Computed values

compound	space group	system	theory	remark	total-energy difference E − E_Pmm2 [meV/atom]
Ba2ZrTiO6	Fm-3m	-	DFT (PBE)	doubtful: it includes the strain energy of another functional's geometry	-3.85
Pb4SSe3	Pmm2	started as Pm	MS2	doubtful: it includes the strain energy of another functional's geometry	0.01
BaSrZr2O6	P4/mmm	-	SevenNet-l3i5+D3(BJ) (machine-learned potential)	-	0.71
O6Pb2TiZr	P4mm, tetragonal	-	SCAN	doubtful: it includes the strain energy of another functional's geometry	-9.28
Pb2SSe	R-3m, rhombohedral	-	DFT (PBE)	-	-7.31
O5Ta2	Cmmm, orthorhombic	-	r2SCAN meta-GGA	-	-27.83
O6PbSnSr2	I4/m, tetragonal	-	SevenNet-0 (machine-learned potential)	-	-55.58
MoRe3	P-6m2, hexagonal	-	SCAN	doubtful: it includes the strain energy of another functional's geometry	-7.62